optB88-vdW predicts that Rh on the Co site in hexagonal CoFeSi [No. 189] (1 in 9) has a density of states within about 0.4 eV of the Fermi energy of 0.873 states/eV per atom, a spin polarization near the Fermi level of -53.67 %, a total spin magnetic moment of the cell of 24.66 Bohr magnetons and a max. atomic spin moment m<sub>s</sub> of 2.284 Bohr magnetons.